First-principles data

## sodium aluminum titanium selenide (NaAlTiSe$_{4}$) (I$\bar{4}$)
SevenNet-l3i5+D3(BJ) (machine-learned potential) results
remark: without LO-TO splitting
maximum zone-center phonon frequency (no LO-TO splitting): 363 1/cm

## radium tin hydride (RaSnH$_{6}$) (R$\bar{3}$)
DFT (PBEsol) results
remark: without LO-TO splitting
maximum zone-center phonon frequency (no LO-TO splitting): 1559 1/cm

## Mo3Co3Al2 (R32)
MACE-MPA-0 (machine-learned potential) results
remark: without LO-TO splitting
maximum zone-center phonon frequency (no LO-TO splitting): 294 1/cm

## NbAg$_{4}$ intermetallic (R$\bar{3}$m)
PET-OMat-S (machine-learned potential) results
remark: without LO-TO splitting
maximum zone-center phonon frequency (no LO-TO splitting): 172 1/cm

## Ta$_{3}$Cr$_{7}$FeAl intermetallic (P3m1)
SevenNet-0 (machine-learned potential) results
remark: without LO-TO splitting
maximum zone-center phonon frequency (no LO-TO splitting): 315 1/cm

## NbTaAl intermetallic (P6$_{3}$/mmc)
PET-OMAD-S (machine-learned potential) results
remark: without LO-TO splitting
maximum zone-center phonon frequency (no LO-TO splitting): 349 1/cm

## RuScRb<sub>2</sub>O<sub>6</sub> (Fm-3m, cubic)
DFT (PBEsol) results
remark: without LO-TO splitting
maximum zone-center phonon frequency (no LO-TO splitting): 761 1/cm

## RhCoZnAl intermetallic (F$\bar{4}$3m)
MACE-MPA-0 (machine-learned potential) results
remark: without LO-TO splitting
maximum zone-center phonon frequency (no LO-TO splitting): 295 1/cm

## Pb2CdSeTe2 (I4/mmm)
PET-OMat-S (machine-learned potential) results
remark: without LO-TO splitting
maximum zone-center phonon frequency (no LO-TO splitting): 156 1/cm

## K$_{6}$AsBi (P$\bar{6}$m2)
SevenNet-l3i5 (machine-learned potential) results
remark: without LO-TO splitting
maximum zone-center phonon frequency (no LO-TO splitting): 122 1/cm

## Ti3Co2Au3 (P-62m)
MACE-MPA-0 (machine-learned potential) results
remark: without LO-TO splitting
maximum zone-center phonon frequency (no LO-TO splitting): 216 1/cm

## NbHfSr<sub>2</sub>O<sub>6</sub> (P4/mmm, tetragonal)
MACE-MPA-0 (machine-learned potential) results
remark: without LO-TO splitting
maximum zone-center phonon frequency (no LO-TO splitting): 689 1/cm

## Sc$_{5}$Ga$_{3}$ intermetallic (P4/mmm)
MACE-MPA-0 (machine-learned potential) results
remark: doubtful: it relaxed to a cell whose proportions differ from the given one's by over 8%; without LO-TO splitting
maximum zone-center phonon frequency (no LO-TO splitting): 195 1/cm

## Zr$_{8}$Pt intermetallic (I4/mmm)
PET-MAD-S 1.6 (machine-learned potential) results
remark: without LO-TO splitting
maximum zone-center phonon frequency (no LO-TO splitting): 185 1/cm

## SrCd$_{2}$Au$_{2}$Al$_{2}$ intermetallic (R$\bar{3}$m)
PET-OMat-S (machine-learned potential) results
remark: without LO-TO splitting
maximum zone-center phonon frequency (no LO-TO splitting): 254 1/cm

## Ga2TeSe (P63mc)
HSE06+D3 results
remark: without LO-TO splitting
maximum zone-center phonon frequency (no LO-TO splitting): 297 1/cm

## potassium calcium tantalum oxide (KCaTa$_{2}$O$_{6}$) (Cmmm)
SevenNet-0 (machine-learned potential) results
remark: without LO-TO splitting
maximum zone-center phonon frequency (no LO-TO splitting): 702 1/cm

## Ca2LaYGa4Si4 (C2/m)
DFT (PBEsol) results
remark: without LO-TO splitting
maximum zone-center phonon frequency (no LO-TO splitting): 383 1/cm

## C$_{4}$H$_{6}$O (C2/c)
SevenNet-0+D3(BJ) (machine-learned potential) results
remark: doubtful: it relaxed to a cell whose proportions differ from the given one's by over 8%; without LO-TO splitting
maximum zone-center phonon frequency (no LO-TO splitting): 3088 1/cm

## Mg$_{4}$GaSn$_{5}$ intermetallic (P4/mmm)
PET-OMAD-S (machine-learned potential) results
remark: without LO-TO splitting
maximum zone-center phonon frequency (no LO-TO splitting): 194 1/cm

## Sr$_{2}$IrPt$_{3}$Al$_{4}$ intermetallic (P$\bar{4}$m2)
hybrid DFT (HSE06) results
remark: without LO-TO splitting
maximum zone-center phonon frequency (no LO-TO splitting): 354 1/cm

## C$_{6}$H$_{15}$Cl$_{3}$CuN$_{2}$O (Pna2$_{1}$), at 1 GPa
rVV10 results
remark: without LO-TO splitting
maximum zone-center phonon frequency (no LO-TO splitting): 3227 1/cm

## Cu$_{5}$Al$_{6}$ intermetallic (Immm)
PET-OMat-S (machine-learned potential) results
remark: without LO-TO splitting
maximum zone-center phonon frequency (no LO-TO splitting): 330 1/cm

## C$_{28}$F$_{14}$O$_{6}$ (P2$_{1}$/c)
SevenNet-0+D3(BJ) (machine-learned potential) results
remark: without LO-TO splitting
maximum zone-center phonon frequency (no LO-TO splitting): 1845 1/cm

## Lu$_{2}$AsBi (P4/nmm)
hybrid DFT (HSE06) results
remark: without LO-TO splitting
maximum zone-center phonon frequency (no LO-TO splitting): 220 1/cm

## TaRhAl$_{5}$ intermetallic (P4/mmm)
DFT (PBEsol) results
remark: without LO-TO splitting
maximum zone-center phonon frequency (no LO-TO splitting): 364 1/cm

## CoPtCu2Al4 (P4mm)
DFT (PBEsol) results
remark: without LO-TO splitting
maximum zone-center phonon frequency (no LO-TO splitting): 375 1/cm

## Ni$_{7}$Ge$_{3}$Si (P$\bar{6}$m2)
SevenNet-l3i5 (machine-learned potential) results
remark: without LO-TO splitting
maximum zone-center phonon frequency (no LO-TO splitting): 352 1/cm

## Ru$_{5}$Ni$_{2}$Si$_{2}$Ge$_{2}$ (P3m1)
MACE-MPA-0 (machine-learned potential) results
remark: without LO-TO splitting
maximum zone-center phonon frequency (no LO-TO splitting): 320 1/cm

## Mg$_{3}$STe$_{2}$ (Imm2)
DFT (r2SCAN) results
remark: without LO-TO splitting
maximum zone-center phonon frequency (no LO-TO splitting): 328 1/cm

## BaOsF6 (R-3)
DFT (PBEsol) results
remark: without LO-TO splitting
maximum zone-center phonon frequency (no LO-TO splitting): 615 1/cm

## LuWO4 (Cmmm)
hybrid DFT (HSE06) results
remark: without LO-TO splitting
maximum zone-center phonon frequency (no LO-TO splitting): 829 1/cm